a shorted capacitor of polar (Pca21) Hf0.5Zr0.5O2 (001) between Ir(110) electrodes, 8 cation planes thick, ordered alloy, fcc Ir strained to fit the film, abrupt single-domain model, polarization counted from cubic fluorite, polarized from bottom to top, with one O moved from the film's outermost layer into the electrode at the top interface, one per 79 Å², neutral cell, planes counted from the interface that the polarization points away from by r2SCAN+rVV10 (remark: not checked against measurements; an electrode reconstructed; the defect is spread over several sites) => energy shift of the bands in cation layer 7 upon defect formation (EF set to zero) -0.09 eV, energy shift of the bands in cation layer 8 upon defect formation (EF set to zero) -0.05 eV
a shorted capacitor of polar (Pca21) Hf0.5Zr0.5O2 (001) between Ti-ended TiN(111) electrodes, 8 cation planes thick, ordered alloy, rock-salt TiN strained to fit the film, abrupt single-domain model, polarization counted from cubic fluorite, polarized from bottom to top, with one O vacancy between cation planes 5 and 6 from the bottom, on a site that is fourfold in the bulk, one per 79 Å², neutral cell, planes counted from the interface that the polarization points away from by r2SCAN+rVV10 (remark: not checked against measurements; the film became distorted at an interface) => energy shift of the bands in cation layer 7 upon defect formation (EF set to zero) -0.01 eV, energy shift of the bands in cation layer 8 upon defect formation (EF set to zero) -0.01 eV
a shorted capacitor of polar (Pca21) Hf0.5Zr0.5O2 (001) between Si-ended MoSi2(001) electrodes, 8 cation planes thick, ordered alloy, tetragonal MoSi2 strained to fit the film, abrupt single-domain model, polarization counted from cubic fluorite, polarized from bottom to top, with one O vacancy in the outermost layer at the bottom interface, one per 53 Å², neutral cell, planes counted from the interface that the polarization points away from by r2SCAN+rVV10 (remark: not checked against measurements) => energy shift of the bands in cation layer 7 upon defect formation (EF set to zero) -0.03 eV, energy shift of the bands in cation layer 8 upon defect formation (EF set to zero) -0.01 eV
a shorted capacitor of polar (Pca21) Hf0.5Zr0.5O2 (001) between Mo(110) electrodes, 8 cation planes thick, ordered alloy, bcc Mo strained to fit the film, abrupt single-domain model, polarization counted from cubic fluorite, polarized from bottom to top, with one O vacancy between cation planes 3 and 4 from the bottom, on a site that is threefold in the bulk, one per 79 Å², neutral cell, planes counted from the interface that the polarization points away from by r2SCAN+rVV10 (remark: not checked against measurements; the defect is spread over several sites) => energy shift of the bands in cation layer 7 upon defect formation (EF set to zero) -0.03 eV, energy shift of the bands in cation layer 8 upon defect formation (EF set to zero) 0.02 eV
a shorted capacitor of polar (Pca21) Hf0.5Zr0.5O2 (001) between RuAl(110) electrodes, 8 cation planes thick, ordered alloy, CsCl-type RuAl strained to fit the film, abrupt single-domain model, polarization counted from cubic fluorite, polarized from bottom to top, with one O vacancy in the outermost layer at the top interface, one per 79 Å², neutral cell, planes counted from the interface that the polarization points away from by r2SCAN+rVV10 (remark: not checked against measurements) => energy shift of the bands in cation layer 7 upon defect formation (EF set to zero) -0.07 eV, energy shift of the bands in cation layer 8 upon defect formation (EF set to zero) 0.04 eV
shorted metal-insulator-metal capacitor with MoSi2(110) electrodes and a wurtzite AlN(0001) dielectric, 8 cation planes thick, tetragonal MoSi2 strained to fit the film, abrupt single-domain model, polarized from bottom to top, with one N moved from the film's outermost layer into the electrode at the bottom interface, one per 75 Å², neutral cell, planes counted from the interface that the polarization points away from by r2SCAN+rVV10 (remark: not checked against measurements; an electrode reconstructed) => energy shift of the bands in cation layer 7 upon defect formation (EF set to zero) -0.02 eV, energy shift of the bands in cation layer 8 upon defect formation (EF set to zero) 0.01 eV
a shorted capacitor of wurtzite Al0.67Sc0.33N (0001) between Si-ended NiSi2(111) electrodes, 8 cation planes thick, ordered alloy with zigzag chains of the rarer cation, fluorite-type NiSi2 strained to fit the film, abrupt single-domain model, polarized from bottom to top, with one N moved from the film's outermost layer into the electrode at the bottom interface, one per 83 Å², neutral cell, planes counted from the interface that the polarization points away from by r2SCAN+rVV10 (remark: not checked against measurements; an electrode reconstructed; the defect is spread over several sites) => energy shift of the bands in cation layer 7 upon defect formation (EF set to zero) -0.02 eV, energy shift of the bands in cation layer 8 upon defect formation (EF set to zero) -0.01 eV
short-circuited CoSi2(001)/Hf0.5Zr0.5O2(001)/CoSi2(001) capacitor with a ferroelectric Pca2_1 film and Co-terminated electrodes, 8 cation planes thick, ordered alloy, fluorite-type CoSi2 strained to fit the film, abrupt single-domain model, polarization counted from cubic fluorite, polarized from bottom to top, with one O moved from the film's outermost layer into the electrode at the top interface, one per 53 Å², neutral cell, planes counted from the interface that the polarization points away from by r2SCAN+rVV10 (remark: not checked against measurements; the electrode is strained by up to 5.1%) => energy shift of the bands in cation layer 7 upon defect formation (EF set to zero) -0.18 eV, energy shift of the bands in cation layer 8 upon defect formation (EF set to zero) -0.05 eV